1. amorphous InGaZnO4, nearest metal to an H on metal at an O vacancy holding two H (charge +2): HSE06 ΔSCF on r2SCAN geometries (remark: not checked against measurements; a learned potential made the glass; some sites include a lasting rearrangement of the glass) 1σ scatter in ΔE_B(Ga 2p) over 6 sites where the atom is Ga 0.23 eV, 1σ scatter in ΔE_B(Zn 2p) over 5 sites where the atom is Zn 0.46 eV